[SevenNet-l3i5 (machine-learned potential)] GdRhSi (Pnma): wavenumber of the lowest-lying optical phonon at the Brillouin zone centre (negative if imaginary) = 85.16 cm⁻¹
[LDA] TiSiO4 (P63mc), (10-10) surface, 4.8 Å film: EA = 5.8 eV
[HSE06+D3(BJ)] PoSbBr (P3m1), Ta substituting for Po, 1 in 9: computed energy separation between the highest filled and lowest empty states = 0.311 eV, cell spin magnetic moment = 1 μB, largest local magnetic moment (spin contribution) = 0.640 μB
[GGA-PBEsol] orthorhombic PdTe2 (palladium telluride) (Pnma, orthorhombic), Se substitutional on Te (Se_Te) (site 2 of 2), 1 in every 16 substituted: substitutional energy = 0.2 eV